Calculated properties

With GGA-PBE, we obtain for a sheet of CdFeBr4 a unit-cell parameter a of 3.881 angstrom, a b of 6.886 angstrom, a ⟨d_NN⟩ of 2.677 angstrom, a distance between the outermost atomic planes of 3.080 angstrom and a mean Fe–neighbor distance (6 nearest neighbors) of 2.658 angstrom.
With r2SCAN+rVV10, we obtain for a (110)-oriented surface of VNbO4 in I41md (4.7 Å slab) a valence band maximum below the vacuum level of 5.64 eV.